DFT results

| Formula | Space group | Method | Average distance from the Ga site to its 4 nearest neighbors [Å] |
|---|---|---|---|
| AuGaO₃ | C2/c, monoclinic | DFT (PBEsol) | 1.973 |
| Al₃As₄Ga₅P₄ | Cm, monoclinic | DFT (PBEsol) | 2.406 |
| Ga3As2Sb | Pm | DFT (PBE) | 2.560 |
| Ga₆SSe₅ | Cm, monoclinic | PBE+D3(BJ) | 2.451 |
| As₂Ga₅P₃ | Cm, monoclinic | DFT (PBEsol) | 2.393 |
| GaAl3PAs3 | Pm | DFT (PBEsol) | 2.444 |
| Al₅As₃GaP₃ | Cm, monoclinic | DFT (PBE) | 2.452 |